Task: estimate the hybrid DFT (HSE06) result for HfNF in Pmmn.
Answer: computed Eg^dir 3.46 eV